Within GGA-PBEsol, Ba$_2$AlGeP (P2$_1$/m) is found to have an average volume per atom of 31.5 A^3/atom.